Calculated properties

TiSi2O6 (No. 9) by r2SCAN (remark: doubtful: it includes the strain energy of another functional's geometry) => ΔE_mix vs. C2/c SiO2 and C2/c TiO2 18.66 meV/atom